We ran PBEsol on HSE06 geometries on a Ge vacancy (charge 0; 3.5 Å into the Si0.5Ge0.5 from the interface; nearest its centre are Si at 2.0 Å, Si at 2.0 Å and Ge at 2.1 Å) in a stack of pseudomorphic Si₀.₅Ge₀.₅/Si(001) (remark: atoms' shifts narrowly missed their lab check; one small model of the interface) and found that its initial-state ΔBE(Ge 2p) due to the defect (avg. of 3 atoms, 3.9 Å from defect center) is -0.07 eV, its initial-state ΔBE(Si 2p) due to the defect (avg. of 2 atoms, 3.9 Å from defect center) is -0.09 eV, its initial-state ΔBE(Ge 2p) due to the defect (avg. of 2 atoms, 4.0 Å from defect center) is -0.08 eV, its defect-induced Si 2p BE shift in the initial-state approximation (one atom, 4.0 Å from the defect center) is -0.10 eV and its defect-induced Si 2p BE shift in the initial-state approximation (one atom, 4.5 Å from the defect center) is 0.02 eV.